Calculated properties

Na2SrO2 in P-3m1, #164 | PBEsol | E_form -1.84 eV/atom
Hf4Ti2Si3Ge in Amm2, #38 | r²SCAN | calculated Eg 0.00 eV
Ga7Al3 in C2/m, (110) surface, 15.3 Å film | HSE06 | calculated Eg 0.00 eV
TaNi7 in Fm-3m, #225, neutral antisite nickel on the tantalum sublattice (NiTa), 32-atom host supercell | mBEEF | DOS within ~0.4 eV of EF 0.853 states/eV per atom | spin polarization near EF -65.98 % | total spin magnetic moment of the cell 14.12 μ_B | largest local spin magnetic moment μ_spin 1.036 μ_B